{"compound": "Sr2FeCuO4", "space_group": "C2/m", "system": "2 + 2 superlattice", "method": "WC", "remark": "not the ground state", "maximum local spin moment [Bohr magnetons]": 2.632}